Calculated properties

r2SCAN+rVV10 predicts that the reaction F* + BF2* → BF3 (ligand's removal by a reducing agent's fragment; following BF3 → BF2* + F*; the grafted B is bonded to two Co of the surface) on clean Co(0001) (lateral cell area of 0.84 nm²) has a Bader charge of the reacting B atom at the transition state of 1.68 e and a Bader charge of the reacting F atom at the transition state of -0.73 e.